Simulation summary

According to HSE06, a Mn atom occupying a Sc lattice site (site 2 of 3) in orthorhombic Sc3InN4 (Pmmn) (1 in 12) has a computed maximum bandgap in the neighbourhood of the Fermi energy of 1.247 eV, a computed occupied-unoccupied gap of 1.247 eV, a M_tot per cell of 4 μ_B and a largest on-site spin moment of 3.745 μ_B.
According to HSE06, a 2D sheet of Ga3SeS2 has a computed maximum bandgap in the neighbourhood of the Fermi energy of 3.128 eV and a computed occupied-unoccupied gap of 3.128 eV.
At the PBEsol level, the (110) surface of RuPtNi2 (P4/mmm) (9.3 Å film) shows an E_vac − EF of 5.18 eV.
At the AM05 level, the (100) surface of Na2HgSnSe4 (I-4) (16.8 Å film) (remark: doubtful: it includes the strain energy of another functional's geometry) shows a surface energy of 0.21 J/m².
At the MACE-MPA-0 (machine-learned potential) level, a Ge atom occupying a Si lattice site in tetragonal GdMnSi (P4/nmm) (1 in 8) shows a substitutional energy of 0.28 eV.
According to LDA, the (010) surface of Ti2Ni2GeSi (Pmc21) (14.0 Å film) has an E_vac − EF of 3.89 eV.
At the r2SCAN+rVV10 level, a (001)-oriented surface of tetragonal CoSn4 (I4_1/acd) (5.8 Å film) shows a surface energy of 0.78 J/m².
At the AM05 level, a neutral Ni antisite on the Mg site in cubic MgNi3B (Pm-3m) (35-atom cell, from the pure elements) (remark: doubtful: it includes the strain energy of another functional's geometry) shows an energy of formation of 1.71 eV.